Calculated properties

Compound, System, Method, Remark, Result
"Si₀.₅Ge₀.₅(001)-2×1 with Cl surface coverage, in-plane lattice constant fixed to that of Si (ε = −2.0%)", "reaction SiH4(g) + Cl* → H* + SiH3Cl(g) (exchange with a surface group; the two bonds swap partners) at a surface Si atom, periodic surface cell, 2.36 nm²", ωB97M-V//r2SCAN+rVV10, not checked against measurements; one random arrangement of the alloy, "binding energy before reaction (negative if bound) -0.15 eV; reaction energy from separated reactants to separated products -0.02 eV; product-complex energy relative to the separated reactants (products adsorbed, not yet desorbed) -0.20 eV; desorption energy of the gas-phase product 0.17 eV"
SiO₂(101) surface (α-cristobalite) bearing 4.9 OH/nm² as single silanols, "reaction O-WF5* + AlHMe2 → O-WHF4* + AlMe2F (ligand swap with a co-reactant; following O-H* + WF6 → O-WF5* + HF; the grafted W is bonded to one O of the surface), periodic surface cell, 1.63 nm²", r2SCAN+rVV10, not checked against measurements, "binding energy before reaction (negative if bound) -1.39 eV; reaction energy from separated reactants to separated products -0.28 eV; energy of reaction from isolated reactants to isolated products, at the best site identified -0.42 eV; product-complex energy relative to the separated reactants (products adsorbed, not yet desorbed) -1.93 eV; desorption energy of the gas-phase product 1.65 eV"
H-covered Ge(001)-2×1, "reaction SiH2Cl2(g) + H* → SiH2Cl* + HCl(g) (exchange with a surface group; the two bonds swap partners) at a surface Ge atom, 2.56 nm² cell", ωB97M-V//r2SCAN+rVV10, not checked against measurements, "binding energy before reaction (negative if bound) -0.37 eV; reaction energy from separated reactants to separated products 0.51 eV; product-complex energy relative to the separated reactants (products adsorbed, not yet desorbed) 0.24 eV; desorption energy of the gas-phase product 0.27 eV"
"Si(001)-(2×1):Cl surface, apart from the reacting sites", "reaction GeH3CH3(g) → GeH2CH3* + H* (dissociative adsorption) at the two atoms of one dimer (bare Si and bare Si), periodic surface cell, 2.36 nm²", rev-vdW-DF2//r2SCAN+rVV10, not checked against measurements, binding energy before reaction (negative if bound) -0.79 eV; E(product) − E(separated reactants) -2.43 eV